At the r²SCAN+U level, KBaFeO3 (Cmce) shows a NN Fe–O separation of 1.86 Å, a NN Ba–O separation of 2.59 Å and a NN K–O separation of 2.79 Å.

According to r²SCAN+rVV10, LiReO2F4 (P-421m) has a NN Re–O separation of 1.68 Å, a NN Re–F separation of 1.87 Å and a NN Li–F separation of 1.97 Å.

According to r2SCAN, monoclinic SnSrSiO₅ (#15) has a NN Si–O separation of 1.64 Å, a NN Sn–O separation of 1.95 Å and a NN Sr–O separation of 2.37 Å.

At the r2SCAN level, monoclinic NbZrO₄ (#12) shows a NN Zr–O separation of 1.90 Å and a NN Nb–O separation of 1.99 Å.

According to r²SCAN+rVV10, CdAlSbS (R3m) has a NN Al–S separation of 2.29 Å, a NN Al–Sb separation of 2.62 Å and a NN Cd–S separation of 2.62 Å.

According to r2SCAN, trigonal PdLaSbO₆ (#149) has a NN Sb–O separation of 1.99 Å, a NN Pd–O separation of 2.00 Å and a NN La–O separation of 2.44 Å.

According to r2SCAN, orthorhombic OsPr₃O₇ (#63) has a NN Os–O separation of 1.97 Å and a NN Pr–O separation of 2.31 Å.

At the r2SCAN level, cubic RuYb₂H₆ (#225) shows a NN Ru–H separation of 1.72 Å and a NN Yb–H separation of 2.52 Å.

At the r²SCAN+rVV10 level, Si2TeSe3 (Cm) shows a NN Si–Se separation of 2.29 Å and a NN Si–Te separation of 2.50 Å.

According to r2SCAN, Hf5Ga2C3 (R-3m) has a NN Hf–C separation of 2.23 Å and a NN Hf–Ga separation of 2.93 Å.

According to r2SCAN, tetragonal Co₂Na₅S₄Br (#107) has a NN Co–S separation of 2.31 Å, a NN Na–S separation of 2.85 Å and a NN Na–Br separation of 2.90 Å.

At the r2SCAN level, trigonal Al₂SrC₂ (#164) shows a NN Al–C separation of 2.09 Å and a NN Sr–C separation of 2.84 Å.

At the r2SCAN level, rhombohedral SnBi₃Ag₃S₈ (#166) shows a NN Sn–S separation of 2.60 Å, a NN Ag–S separation of 2.76 Å and a NN Bi–S separation of 2.82 Å.

According to r2SCAN, hexagonal ZrAl₂Y₂Ba₅O₁₃ (#194) has a NN Al–O separation of 1.72 Å, a NN Zr–O separation of 2.09 Å, a NN Y–O separation of 2.23 Å and a NN Ba–O separation of 2.75 Å.

According to r²SCAN+rVV10, orthorhombic CdHgTe₂ (#31) has a NN Cd–Te separation of 2.82 Å and a NN Hg–Te separation of 2.82 Å.

At the r2SCAN level, monoclinic Mg₅CaS₆ (#12) shows a NN Mg–S separation of 2.54 Å and a NN Ca–S separation of 2.74 Å.